compound & symmetry & case & method & remark & result & experiment \\
\hline
cubic CaHe2HfF6 & Fm-3m & - & GGA-PBEsol & - & volume per atom 15.4 Å3/atom & - \\
monoclinic YLuO3 & P21/m & - & r2SCAN+D3(BJ) & without LO-TO splitting & highest Γ-point phonon frequency 648 cm⁻¹ & - \\
Sc3GaInN5 & Imm2 & - & GGA-PBEsol & - & calculated electronic band gap 0.94 eV & - \\
CdHgZn2S4 & R3m & - & PET-MAD-S 1.6+D3(BJ) (machine-learned potential) & - & volume per atom 22.2 Å3/atom & - \\
monoclinic NbSc2SiO7 & Cm & - & GGA-PBEsol & - & bulk modulus K 133 GPa & - \\
cotunnite HfO2 & Pnma & (001) in-plane biaxial strain of +2.4%, no out-of-plane cell relaxation & PET-MAD-S 1.6 (machine-learned potential) & - & strain energy 19.97 meV per atom; mean in-plane stress σ∥ (positive = tensile) 12.67 GPa & - \\
hexagonal SnAuBa & P63/mmc & -0.75% (11-20) biaxial strain & r²SCAN & - & mean density of states in a window of roughly ±0.2 eV centred on EF 1.005 states/eV per atom; strain energy 0.638 meV per atom; mean in-plane stress σ∥ (positive = tensile) -0.426 GPa & - \\
trigonal Sr2SH2 & P-3m1 & keeping the Ba2SH2 lattice & HSE & - & avg. NN distance rNN 2.820 Å; mean distance between the strontium site and the 4 closest atoms 2.763 Å & - \\
monoclinic GeSi7 & Cm & -0.8% (001) biaxial strain & GGA-PBEsol & - & strain energy 1.533 meV per atom; mean in-plane stress σ∥ (positive = tensile) -1.499 GPa & - \\
trigonal TaTiN2 & P-3m1 & - & optB88-vdW & - & mean density of states in a window of roughly ±0.2 eV centred on EF 0.569 states/eV per atom; average electron speed at the Fermi level 3.386 10⁵ m/s & - \\
Sc2TiZn & P4/mmm & - & PET-MAD-S 1.6 (machine-learned potential) & - & elastic stiffness coefficient c44 65.98 GPa; Poisson's ratio (Hill) 0.258; longitudinal wave velocity of the polycrystalline aggregate 5.458 km/s; polycrystalline transverse sound velocity 3.117 km/s; Debye temperature from elastic constants 381.7 K & - \\
tetragonal Rh2MnSc & P4/mmm & - & HSE12s & - & calculated electronic band gap 0.00 eV & - \\
cubic SnMn3 & Pm-3m & - & r²SCAN & not the ground state & E_f 0.00 eV atom⁻¹ & - \\
orthorhombic Al5PAsSb3 & Imm2 & - & r²SCAN & - & unit cell dimension a 4.202 Å; b lattice parameter 4.204 Å; c 29.58 Å; theoretical density 3.853 g/cm3; avg. NN distance rNN 2.553 Å; smallest first-neighbour distance of arsenic 2.496 Å & - \\
tetragonal CuRu2Hf3 & P4/mmm & - & r2SCAN+rVV10 & doubtful: it includes the strain energy of another functional's geometry & E_f -0.62 eV atom⁻¹ & - \\
tetragonal LiCs2OCl & P4/mmm & - & r²SCAN & - & volume per atom 27.6 Å3/atom & - \\
rhombohedral GaN & R3m & -0.8% (0001) biaxial strain & HSE & - & calculated smallest valence-to-conduction band gap at the same k-point 3.139 eV & unstrained GaN (P63mc): band gap = 3.4 eV (bulk) \\
orthorhombic Li4RbCsAs2 & Pmm2 & - & rVV10+SOC & - & E_f -0.62 eV atom⁻¹ & - \\
trigonal Rb2CsAt3 & P-3m1 & - & LDA & - & E_f -1.55 eV atom⁻¹ & - \\
tetragonal Hg5SeTe4 & I-4 & - & PET-OMAD-S (machine-learned potential) & - & elastic stiffness coefficient c44 18.32 GPa; Poisson's ratio (Hill) 0.371; longitudinal wave velocity of the polycrystalline aggregate 2.685 km/s; polycrystalline transverse sound velocity 1.216 km/s; Debye temperature from elastic constants 126.7 K & - \\
IrPt2 & I4/mmm & - & r2SCAN+SOC & - & mean density of states in a window of roughly ±0.2 eV centred on EF 1.574 states/eV per atom & - \\
hexagonal ZnZr4C2Sb & P-6m2 & keeping the Zr4SnC2Sb lattice & HSE & - & calculated electronic band gap 0.00 eV & - \\
rhombohedral Al4Ga3P3As4 & R3m & - & PET-OMAD-S (machine-learned potential) & - & elastic stiffness coefficient c44 33.31 GPa; Poisson's ratio (Hill) 0.274; empirically estimated Vickers hardness 5.815 GPa; longitudinal wave velocity of the polycrystalline aggregate 5.649 km/s; polycrystalline transverse sound velocity 3.151 km/s; Debye temperature from elastic constants 374.5 K & - \\
monoclinic NiMg5O6 & C2/m & - & r²SCAN & doubtful & average electron effective mass 4.66 m_0 & - \\